Computed values

Calculations on C12H14Cl4N4O2Pt [P-1] with rVV10 (remark: doubtful) yield a harmonic average of the effective mass of holes over crystal directions of 7.837 mₑ. With r2SCAN+D3(BJ), we obtain for rhombohedral KNbO3 (-4.5% biaxial strain in the (11-20) plane, other dimensions held) (remark: doubtful) a harmonic average of the effective mass of holes over crystal directions of 1.387 mₑ. Calculations on C16H10ZnN4O2 [No. 2] (-2.4% uniaxial strain along [100]) with GAM yield a harmonic average of the effective mass of holes over crystal directions of 2.785 mₑ. Calculations on K2SBr3Cl3 [No. 42] with DFT-PBEsol (remark: doubtful) yield a harmonic average of the effective mass of holes over crystal directions of 0.966 mₑ.